Ag3Ba2Ga4Sn (P-4m2) by r2SCAN => electronic density of states at the Fermi level N(EF) 0.47 per eV per atom
AlLa8Zn2 (C2/m) by r2SCAN => CIE 1976 lightness 86, colour parameter a* -1, CIELAB b* 0.00, chroma C* 1
C6H14N8O2 (C2/c) by r²SCAN+rVV10 => average atomic basin volume of carbon from Bader analysis 7.7 Å^3, average atomic basin volume of hydrogen from Bader analysis 4.5 Å^3, average atomic basin volume of oxygen from Bader analysis 19.6 Å^3, average atomic basin volume of nitrogen from Bader analysis 13.5 Å^3
Hf2AlGe4 (P-4m2) by r2SCAN => interband contribution to ε2 at 0.5 eV 29, interband contribution to ε2 at 0.75 eV 33, interband contribution to ε2 at 1 eV 48, interband contribution to ε2 at 1.25 eV 36, interband contribution to ε2 at 1.5 eV 29, interband contribution to ε2 at 2 eV 26